DFT results

[r2SCAN+D3(BJ)] 1T-palladium disulfide: DOS within ~0.2 eV of E_F = 0.277 states/eV per atom, Fermi velocity averaged over the Fermi surface = 3.921 10⁵ m/s, G_VRH = 34.70 GPa, Hill-averaged Young's modulus = 85.36 GPa, second-order elastic constant C11 = 186.1 GPa, second-order elastic constant C12 = 62.24 GPa
[SevenNet-0 (machine-learned potential)] In2SnS [P1]: average volume per atom = 33 Å³/atom
[LDA] KRuF6 (potassium hexafluororuthenate(V)) [R-3, No. 148] (remark: doubtful): electron effective mass = 3.84 m₀
[SevenNet-l3i5+D3(BJ) (machine-learned potential)] Y2ZnSnO6 [C2/m]: G_VRH = 31.37 GPa, Hill-averaged Young's modulus = 87.19 GPa, Poisson's ratio ν_H in the Hill approximation = 0.390, speed of sound (longitudinal, polycrystalline) = 5.368 km s⁻¹, shear sound speed (polycrystalline) = 2.281 km s⁻¹, Debye temperature Θ_D from the average sound velocity = 329.8 K